* InSY2 (space group R-3m), cell parameters taken from Sc2InS: DFT-PBEsol ρλ product along [001] 19.96 10⁻¹⁶ Ω m²
* AgPd2Sn2 (space group P3m1): DFT-r2SCAN ρλ product along [001] 23.19 10⁻¹⁶ Ω m²
* CdZr2 (space group P63/mmc): DFT-r2SCAN ρλ product along [001] 8.415 10⁻¹⁶ Ω m²
* CaNb2Ir2 (space group I4/mmm): DFT-r2SCAN ρλ product along [001] 13.36 10⁻¹⁶ Ω m²
* SrTaPt (space group P4/nmm): DFT-PBEsol (remark: doubtful: two programs disagree under PBEsol) ρλ product along [001] 45.21 10⁻¹⁶ Ω m²
* AlGaZn2Zr2 (space group P-6m2): DFT-r2SCAN ρλ product along [001] 10.33 10⁻¹⁶ Ω m²
* Ca2Mg3Y (space group P4/mmm): DFT-PBEsol ρλ product along [001] 16.07 10⁻¹⁶ Ω m², Poisson's ratio (Voigt–Reuss–Hill average) 0.283
* AuPtW (space group I4mm), cell parameters taken from WPtNi: DFT-PBEsol ρλ product along [001] 11.62 10⁻¹⁶ Ω m²
* Ir2Si3 (space group P-3m1): DFT-r2SCAN ρλ product along [001] 34.25 10⁻¹⁶ Ω m²
* GaPdZr (space group P-6m2), cell parameters taken from NbPdGa: DFT-r2SCAN ρλ product along [001] 4.940 10⁻¹⁶ Ω m²
* PdTa2 (space group P4/nmm): DFT-r2SCAN ρλ product along [001] 14.52 10⁻¹⁶ Ω m²
* C2Sc3 (space group P-3m1): AM05 ρλ product along [001] 806.1 10⁻¹⁶ Ω m²
* MoPt2 (space group I4/mmm): GAM ρλ product along [001] 28.41 10⁻¹⁶ Ω m²
* LuTa2Ge2 (space group I4/mmm): DFT-r2SCAN ρλ product along [001] 40.33 10⁻¹⁶ Ω m²
* CMo2N2Zr (space group I4mm), cell parameters taken from ZrNb2CN2: DFT-r2SCAN ρλ product along [001] 223.4 10⁻¹⁶ Ω m²
* Al2CuPt2 (space group P3m1), cell parameters taken from Ni2CuAl2: DFT-PBEsol ρλ product along [001] 15.15 10⁻¹⁶ Ω m²